First-principles data

Calculations on intermetallic NiRhPtZn in F-43m with DFT (r2SCAN) yield a formation enthalpy of -0.28 eV per atom.